First-principles data

Calculations on SrAlTh$_2$TaO$_9$ (P2$_1$) with r²SCAN with the gap of HSE06, with independent particles yield a highest principal long-wave refractive index of 2.11 and an energy of the single oscillator that stands for its dispersion of 9.8 eV.
With r²SCAN with the gap of HSE06, with independent particles, we obtain for Hf4TiSn3O16 (Immm) a highest principal long-wave refractive index of 2.10 and an energy of the single oscillator that stands for its dispersion of 9.3 eV.
With r²SCAN with the gap of G0W0@r²SCAN, with independent particles, we obtain for LiMg$_2$Be$_8$AlN$_8$ (C2/m) (gap: G0W0) a highest principal long-wave refractive index of 2.05 and an energy of the single oscillator that stands for its dispersion of 11.5 eV.
With r²SCAN with the gap of HSE06, with independent particles, we obtain for Li$_2$S (lithium sulfide) (P6$_3$/mmc) a highest principal long-wave refractive index of 2.02 and an energy of the single oscillator that stands for its dispersion of 8.0 eV.
With r²SCAN+D4 with the gap of G0W0@r²SCAN, with independent particles, we obtain for AlSiSe (R-3m) (gap: G0W0) a highest principal long-wave refractive index of 2.69 and an energy of the single oscillator that stands for its dispersion of 5.5 eV.
With r²SCAN with the gap of HSE06, with independent particles, we obtain for BaLaScTiO$_6$ (R3) a highest principal long-wave refractive index of 2.16 and an energy of the single oscillator that stands for its dispersion of 8.5 eV.
Calculations on La2MgTiO6 (P21/c) with r²SCAN with the gap of HSE06, with independent particles yield a highest principal long-wave refractive index of 2.12 and an energy of the single oscillator that stands for its dispersion of 9.0 eV.
With r²SCAN with the gap of HSE06, with independent particles, we obtain for AgScP2S6 (P-31c) a highest principal long-wave refractive index of 2.62 and an energy of the single oscillator that stands for its dispersion of 5.8 eV.
Calculations on Li$_2$Mg$_2$S$_3$ (P6$_3$/mmc) with r²SCAN with the gap of HSE06, with independent particles yield a highest principal long-wave refractive index of 2.16 and an energy of the single oscillator that stands for its dispersion of 7.9 eV.
With r²SCAN with the gap of HSE06, with independent particles, we obtain for B$_{22}$P$_3$Se$_4$ (P$\bar{3}$m1) a highest principal long-wave refractive index of 2.63 and an energy of the single oscillator that stands for its dispersion of 7.4 eV.
With r²SCAN with the gap of HSE06, with independent particles, we obtain for BaSr$_2$TiO$_5$ (P4/ncc) a highest principal long-wave refractive index of 1.95 and an energy of the single oscillator that stands for its dispersion of 9.3 eV.
Calculations on La$_2$MoO$_6$ (I4$_1$/acd) with r²SCAN with the gap of HSE06, with independent particles yield a highest principal long-wave refractive index of 2.11 and an energy of the single oscillator that stands for its dispersion of 8.5 eV.
With r²SCAN with the gap of HSE06, with independent particles, we obtain for BeGaAlO4 (Pnma) a highest principal long-wave refractive index of 1.77 and an energy of the single oscillator that stands for its dispersion of 13.2 eV.
Calculations on dolomite-type BaTi(BO3)2 (R-3) with r²SCAN with the gap of HSE06, with independent particles yield a highest principal long-wave refractive index of 1.93 and an energy of the single oscillator that stands for its dispersion of 8.6 eV.
Calculations on MgBe$_7$Te$_8$ (C2) (gap: G0W0) with r²SCAN+rVV10 with the gap of G0W0@r²SCAN, with independent particles yield a highest principal long-wave refractive index of 2.49 and an energy of the single oscillator that stands for its dispersion of 6.7 eV.
Calculations on rhombohedral LaAlO3 (R-3c) with r²SCAN with the gap of HSE06, with independent particles yield a highest principal long-wave refractive index of 2.02 and an energy of the single oscillator that stands for its dispersion of 10.7 eV.